| Formula | Space group | Functional | Electronic DOS in a window of about ±0.4 eV centered on the Fermi energy [states/eV per atom] |
|---|---|---|---|
| C15 Cr₂Hf | - | optB88-vdW | 0.772 |
| ZrIr2Sn | Cmcm | r²SCAN | 0.396 |